glassy InGaZnO₄, O atom (neighbours Ga at 1.91 Å (which has 5 O), In at 2.16 Å (4 O), In at 2.20 Å (5 O); 4.4 Å from the defect) at an O vacancy holding one H (charge 0; as H on metal; the missing O was bonded to 1 In, 1 Ga and 1 Zn; nearest metals Ga at 1.8 Å, Zn at 2.1 Å, In at 2.5 Å, Zn at 2.7 Å and Zn at 3.2 Å)
functional: HSE06 on r2SCAN geometries
remark: not checked against measurements; a learned potential made the glass; it may ionize in a larger cell; this form is never the stable one in HSE06
isotropic ¹⁷O hyperfine coupling: -56.2 MHz
principal ¹⁷O hyperfine value (smallest in size): -42.2 MHz
principal ¹⁷O hyperfine value (middle in size): -42.6 MHz
principal ¹⁷O hyperfine value (largest in size): -83.8 MHz